Computed values

Crystal	Space group	System	Method	Remark	Result	observed
C2H6Cl5TaSe	Cmc21	-	HSE06+D3(BJ)	-	computed band gap 3.25 eV	-
VNi2Ga	P4/mmm	-	PBEsol	-	density of states within about 0.2 eV of the Fermi energy 0.939 states/eV per atom; average electron speed at the Fermi level 3.137 10⁵ m/s; Hill-averaged shear modulus G_H 75.51 GPa; Young's modulus (Voigt–Reuss–Hill average) 201.1 GPa; single-crystal elastic constant C11 281.5 GPa; single-crystal elastic constant C12 131.2 GPa	-
hexagonal Ti5Ta	P-62m	-	HSE06	-	single-crystal elastic constant C33 262.4 GPa; single-crystal elastic constant C44 47.61 GPa; Poisson's ratio ν_H in the Hill approximation 0.351; polycrystalline longitudinal elastic wave velocity v_l 5.461 km s⁻¹; aggregate shear-wave velocity V_S 2.617 km s⁻¹; θ_D from the mean sound velocity 338.1 K	-
tetragonal ScPt5Sb	P4/mmm	-	PET-MAD-S 1.6 (machine-learned potential)	-	minimum optical phonon frequency ω_min at the Γ point (imaginary modes negative) 69.96 cm^-1	-
Ta2MnPt9	P4/mmm	-	SevenNet-l3i5 (machine-learned potential)	-	bulk modulus B 228 GPa	-
rhombohedral TiSHI	R3m	-	HSE06+D3	-	optical absorption threshold at 10 per micron 2.138 eV; reflectivity R(λ = 589 nm) 35.84 %; RI at 589 nm 3.949; k at 589 nm 0.356; RI at 193 nm 1.555; k at 193 nm 1.708	-
orthorhombic Nb5Ru	Cmmm	-	LDA	-	computed band gap 0.00 eV	-
trigonal Rh2Al3	P-3m1	-	LDA	doubtful: it includes the strain energy of another functional's geometry	heat of formation -0.82 eV atom⁻¹	-
Hf4Se5S3	Pm	Pm order with 33% unlike pairs	HSE06+D3	-	ρ_calc 6.734 g/cm^3; ⟨d_NN⟩ 2.585 angstrom; unit-cell parameter a 6.393 angstrom; unit-cell parameter b 3.691 angstrom; c lattice constant 12.77 angstrom; β (conventional cell) 99.56 degrees	-
L12 Pt3Sn	Pm-3m	+5.4% shear strain between [110] and [001]	r2SCAN	-	density of states within about 0.2 eV of the Fermi energy 0.295 states/eV per atom; average electron speed at the Fermi level 3.121 10⁵ m/s; energy relative to the unstrained structure 10.95 meV per atom; shear stress 4.098 GPa	-
tetragonal Al2Te3	I41md	-	r2SCANh	-	computed band gap 2.46 eV	Al2Te3 (phase not stated): band gap = 2.5 eV
Ta2VFe3	R-3m	-	SevenNet-0 (machine-learned potential)	without LO-TO splitting	highest Γ-point phonon frequency 222 cm^-1	-
triclinic AlIn2Se3	P1	uniaxial [010] strain of +2.4%	rev-vdW-DF2	-	energy relative to the unstrained structure 2.882 meV per atom; σ_uniaxial (tensile > 0) 1.373 GPa	-
LuYAsSb	R3m	-	r2SCAN	-	heat of formation -1.52 eV atom⁻¹	-
Ba5SrLa2Cd8	I4/mmm	-	PET-MAD-S 1.6 (machine-learned potential)	-	minimum optical phonon frequency ω_min at the Γ point (imaginary modes negative) 20.63 cm^-1	-
MgIn2SiN4	I-42m	-	HSE06	-	conduction-band effective mass 0.23 m0	-
CaZrN2	R-3m	on the lattice of SrZrN2	HSE06	-	computed band gap 1.46 eV	-
rhombohedral ErNiO2	R-3m	-	PBEsol	not the ground state; doubtful: the run may have ended in a false, metastable or unconverged electronic or spin state	density of states within about 0.2 eV of the Fermi energy 2.886 states/eV per atom; average electron speed at the Fermi level 0.671 10⁵ m/s; spin polarization ratio near the Fermi energy -16.67 %; maximum local spin moment 2.712 Bohr magnetons	-
monoclinic In2PbCl2Br2	C2/m	biaxially strained by +2.4% in the (001) plane	DD-r2SCANH	-	computed band gap 2.84 eV	-
Mo5Ni6Al	Immm	-	r2SCAN	-	bulk modulus B 235 GPa	-
tetragonal TaMoN	P4/nmm	uniaxial [001] strain of +2%	r2SCAN	-	mean transverse strain ε_trans -0.443 %	-
27H-SiC	-	biaxially strained by -0.5% in the (0001) plane	HSE06	-	relative change in the (0001) interplanar spacing 0.102 %	-
Hg2GeSe4	I-42m	-	r2SCAN	-	heat of formation -0.28 eV atom⁻¹	-
orthorhombic Y2GaInN4	Cmmm	-	PET-OMAD-S (machine-learned potential)	without LO-TO splitting	highest Γ-point phonon frequency 618 cm^-1	-